Computed values

According to DFT (r2SCAN), tin(IV) pyrophosphate [P21/c, no. 14] has an electron effective mass in a direction tilted 12 degrees from the perpendicular to the ab plane of 0.61 mₑ, an electron effective mass along b of 0.74 mₑ and a me* (12° from [100]) of 0.77 mₑ.
According to DFT (r2SCAN), CsNa2Li4B7O14 [P-1, no. 2] has an E_hull of 0.0 meV atom⁻¹, a cohesive energy per atom of 5.81 eV per atom and a theoretical density of 2.76 g/cm3.
At the DFT (r2SCAN) level, V6Ga2N [I4/mmm, no. 139] shows an average volume per atom of 12.7 Å³/atom.
According to hybrid DFT (HSE06), Zn4(C2O4)(PO4)2·2H2O [P21/c] has a theoretical minimum direct band gap of 5.38 eV and a theoretical band gap with SOC of 5.31 eV.
According to DFT (r2SCAN), YZrRh [P-62m, no. 189] has an ε2^inter(0.5 eV) of 51, an ε2^inter(0.75 eV) of 28, an ε2^inter(1 eV) of 29, an ε2^inter(1.25 eV) of 26, an ε2^inter(1.5 eV) of 26 and an ε2^inter(2 eV) of 14.
According to r²SCAN+rVV10, LaYCu2Bi4 [P4mm, no. 99] has a density of electronic states at εF of 0.28 per eV per atom.
At the DFT (r2SCAN) level, PaGeS4 [I41/amd, no. 141] shows a formation energy per atom of -1.10 eV per atom.
According to r²SCAN+rVV10, C12H14Cu3I3N4S [P-1] has a bulk modulus B of 16 GPa.